Calculated properties

orthorhombic In₄P₂AsSb [Amm2] by r²SCAN => calculated E_LUMO − E_HOMO 0.000 eV
trigonal In₄Te₂SeS [P3m1], Sb_S, 1 out of 4 by vdW-DF-C09 => calculated E_LUMO − E_HOMO 0.000 eV